DFT results

formula  symmetry  case  functional  remark  result
cubic titanium trialuminide  -  tungsten replacing titanium, 6.25% W  HISS  -  density of states within about 0.4 eV of the Fermi level 0.414 states/eV per atom
tetradymite-type Sb2SeTe2  R-3m  bismuth replacing selenium, 1 in 7  rev-vdW-DF2  doubtful: it includes the strain energy of another functional's geometry  substitution energy 1.5 eV